First-principles data

orthorhombic Au2GaSn2 in No. 36 was studied in vdW-DF-cx (remark: doubtful: it includes the strain energy of another functional's geometry), where its ΔEf equals -0.03 eV per atom.
Within DFT-LDA, tetragonal Mg4PdAl in No. 97 (remark: doubtful: it includes the strain energy of another functional's geometry) is found to have a ΔEf of -0.31 eV per atom.
tetragonal HfTaGe in No. 139 was studied in MACE-MPA-0 (machine-learned potential), where its ΔEf equals -0.55 eV per atom.
scheelite-type LiBiF4 was studied in SevenNet-0 (machine-learned potential), where its ΔEf equals -2.62 eV per atom.
orthorhombic NbRu2NiAl2 in No. 38 was studied in r²SCAN+rVV10, where its ΔEf equals -0.59 eV per atom.
Within r2SCAN meta-GGA, tetragonal ZrSnO4 in No. 109 is found to have a ΔEf of -2.79 eV per atom.
monoclinic CsRbK4Br6 in No. 12 was studied in GGA-PBEsol, where its ΔEf equals -1.87 eV per atom.
Within r²SCAN+SOC, rhombohedral Zr2InN in No. 166 (remark: doubtful: it includes the strain energy of another functional's geometry) is found to have a ΔEf of -1.20 eV per atom.
Within GGA-PBEsol, orthorhombic Ba3SrRhAu in No. 25 is found to have a ΔEf of -0.30 eV per atom.
trigonal Sn4TeS7 in No. 156 was studied in r²SCAN+D3(BJ), where its ΔEf equals -0.52 eV per atom.
tetragonal CaRhBi2 in No. 129 was studied in HSE06 hybrid DFT (remark: doubtful: it includes the strain energy of another functional's geometry), where its ΔEf equals -0.58 eV per atom.
Within r2SCAN meta-GGA, triclinic Au8ZnAl2 in No. 2 (remark: doubtful: it includes the strain energy of another functional's geometry) is found to have a ΔEf of -0.23 eV per atom.